Task: estimate the ωB97M-V//ωB97X-D3(BJ) result for the gas-phase dissociation Ni(CO)(PMe3)⁺ → Ni(PMe3) + CO⁺ (remark: not checked against measurements; the double hybrid and the other functionals disagree; a ground state's spin is unsure).
Answer: 0 K dissociation energy 10.34 eV

Task: estimate the ωB97M-V//ωB97X-D3(BJ) result for the gas-phase dissociation Ir(C5Me5)(C2H4)⁺ → Ir(C5Me5) + C2H4⁺ (remark: not checked against measurements; a ground state's spin is unsure).
Answer: 0 K dissociation energy 7.05 eV

Q: What does ωB97M-V//ωB97X-D3(BJ) give for the gas-phase dissociation ScCp2⁻ → ScCp⁻ + Cp (remark: not checked against measurements; a ground state's spin is unsure; more diffuse functions might bind the anion more; the ion is at best metastable)?
A: The 0 K dissociation energy is 3.75 eV.

Task: estimate the ωB97M-V//ωB97X-D3(BJ) result for the gas-phase dissociation ZnMe(OPh)⁺ → Zn(OPh) + CH3⁺ (remark: not checked against measurements).
Answer: 0 K dissociation energy 5.47 eV

Q: What does ωB97M-V//ωB97X-D3(BJ) give for the gas-phase dissociation Mo(CNMe)⁻ → Mo + CNMe⁻ (as loosely held pieces) (CNMe: methyl isocyanide) (remark: not checked against measurements; spin-contaminated)?
A: The 0 K dissociation energy is 1.54 eV.

Task: estimate the ωB97M-V//ωB97X-D3(BJ) result for the gas-phase dissociation BBr3(OMe2)⁺ → BBr2(OMe2) + Br⁺ (remark: not checked against measurements).
Answer: 0 K dissociation energy 6.80 eV

Task: estimate the ωB97M-V//ωB97X-D3(BJ) result for the gas-phase dissociation RuCp(CO)2⁻ → Ru(CO)2⁻ + Cp (remark: not checked against measurements).
Answer: 0 K dissociation energy 4.71 eV

Q: What does ωB97M-V//ωB97X-D3(BJ) give for the gas-phase dissociation RuCpMe(CO)⁻ → RuCp(CO) + CH3⁻ (remark: not checked against measurements)?
A: The 0 K dissociation energy is 3.75 eV.

Task: estimate the ωB97M-V//ωB97X-D3(BJ) result for MoBr2(CO)⁺ formation via neutral loss of CO from MoBr2(CO)2⁺ in the gas phase (remark: not checked against measurements).
Answer: 0 K dissociation energy 1.42 eV

Task: estimate the ωB97M-V//ωB97X-D3(BJ) result for the gas-phase dissociation SiF(OEt)⁻ → Si(OEt)⁻ + F (remark: not checked against measurements; the ion is at best metastable).
Answer: 0 K dissociation energy 6.12 eV

Q: What does ωB97M-V//ωB97X-D3(BJ) give for the gas-phase dissociation ReF2⁺ → ReF + F⁺ (remark: not checked against measurements; a ground state's spin is unsure)?
A: The 0 K dissociation energy is 13.46 eV.

Task: estimate the ωB97M-V//ωB97X-D3(BJ) result for the fragmentation pathway [W(CF3)Cl5]⁺ → W(CF3)Cl4 + [Cl]⁺ (gas phase) (remark: not checked against measurements).
Answer: 0 K dissociation energy 5.65 eV

Task: estimate the ωB97M-V//ωB97X-D3(BJ) result for the gas-phase dissociation ZrF2(OH)2⁺ → ZrF2(OH)⁺ + OH (remark: not checked against measurements).
Answer: 0 K dissociation energy 1.52 eV

Q: What does ωB97M-V//ωB97X-D3(BJ) give for Cl⁻ formation from gas-phase HfCl3(NC4H8)⁻ by neutral loss of HfCl2(NC4H8) (ligand: pyrrolidino) (remark: not checked against measurements)?
A: The 0 K dissociation energy is 2.34 eV.

Task: estimate the ωB97M-V//ωB97X-D3(BJ) result for the gas-phase dissociation ReO(OMe)⁻ → ReO⁻ + OCH3 (remark: not checked against measurements).
Answer: 0 K dissociation energy 4.62 eV

Task: estimate the ωB97M-V//ωB97X-D3(BJ) result for the gas-phase dissociation SnCl4(NMe3)⁺ (in loosely held pieces) → SnCl4⁺ + NMe3 (remark: not checked against measurements).
Answer: 0 K dissociation energy 3.87 eV

Task: estimate the ωB97M-V//ωB97X-D3(BJ) result for the gas-phase dissociation Mo(CO)2(PMe3)⁻ → Mo(CO)2⁻ + PMe3 (remark: not checked against measurements).
Answer: 0 K dissociation energy 1.88 eV

Q: What does ωB97M-V//ωB97X-D3(BJ) give for the gas-phase dissociation In(allyl)⁺ → In⁺ + allyl (remark: not checked against measurements)?
A: The 0 K dissociation energy is 0.74 eV.

Q: What does ωB97M-V//ωB97X-D3(BJ) give for the gas-phase dissociation SiH(NCO)⁺ → SiH⁺ + NCO (remark: not checked against measurements)?
A: The 0 K dissociation energy is 3.68 eV.

Task: estimate the ωB97M-V//ωB97X-D3(BJ) result for the gas-phase dissociation Al(C5Me5)Me2⁻ (rearranged) → Al(C5Me5)Me⁻ (rearranged) + CH3 (remark: not checked against measurements; the ion is at best metastable).
Answer: 0 K dissociation energy 2.12 eV

Task: estimate the ωB97M-V//ωB97X-D3(BJ) result for the gas-phase dissociation CH3CCl3⁺ (in loosely held pieces) → CH3CCl2 + Cl⁺ (parent molecule: 1,1,1-trichloroethane) (remark: not checked against measurements).
Answer: 0 K dissociation energy 5.58 eV

Task: estimate the ωB97M-V//ωB97X-D3(BJ) result for the gas-phase dissociation Ta(O)Me3⁻ → Ta(O)Me2⁻ + CH3 (remark: not checked against measurements).
Answer: 0 K dissociation energy 2.70 eV

Q: What does ωB97M-V//ωB97X-D3(BJ) give for the gas-phase dissociation SiClI3⁺ (rearranged) → SiI3⁺ + Cl (remark: not checked against measurements)?
A: The 0 K dissociation energy is 2.28 eV.

Task: estimate the ωB97M-V//ωB97X-D3(BJ) result for the fragmentation pathway [IrO3]⁺ → IrO2 + [O]⁺ (gas phase) (remark: not checked against measurements; the double hybrid and the other functionals disagree; unsure, as CCSD(T) disagrees).
Answer: 0 K dissociation energy 7.21 eV